DFT results

| Compound | Space group | Method | Atomic volume [A^3/atom] |
|---|---|---|---|
| AgSmSe₂ | R-3m | PET-OMat-S (machine-learned potential) | 25.2 |